Computed values

| crystal | system | theory | remark | result |
|---|---|---|---|---|
| a-Ta2O5 with a surface OH coverage of 4.7 per nm² | reaction MoCl5 → MoCl4* + Cl* at a full inhibitor layer of ethanol (bound by EtOH + OH* → C2H5O* + H2O; 4.7 per nm²), 1.27 nm² supercell | r2SCAN+rVV10 | an unconfirmed saddle; one patch of a glass that a learned potential made; the slab has a lower form | Bader net atomic charge of the reacting Ta at the saddle point 3.00 e; Bader net atomic charge of the reacting O at the saddle point -1.22 e; Bader net atomic charge of the reacting Mo at the saddle point 2.19 e; Bader net atomic charge of the reacting Cl at the saddle point -0.57 e |
| hydroxylated α-cristobalite SiO2(101) with 4.9 single silanols per nm² | reaction O-Ta(NMe2)4* + H → O-Ta(NMe2)3* + HNMe2 (ligand's removal by a hydrogen atom; following O-H* + Ta(NMe2)5 → O-Ta(NMe2)4* + HNMe2; the grafted Ta is bonded to one O of the surface), 1.63 nm² surface cell | r2SCAN+rVV10 | - | Bader net atomic charge on the reacting Ta atom, transition state 2.57 e; Bader net atomic charge on the reacting N atom, transition state -1.02 e; Bader net atomic charge on the reacting H atom, transition state -0.11 e |